DFT results

1. AlGaScN3 (I4mm, #107): PBEsol (remark: doubtful) average electron effective mass 0.25 mₑ